DFT results

Calculations on trigonal TiSnS₄ in P3m1 (under 1.5 GPa pressure) with PBE0 yield a theoretical VBM–CBM gap of 1.60 eV. Calculations on trigonal AlCu₂InO₄ in P3̄m1 ((0001)-plane biaxial strain: -0.8%) with mBJ yield a theoretical VBM–CBM gap of 1.02 eV.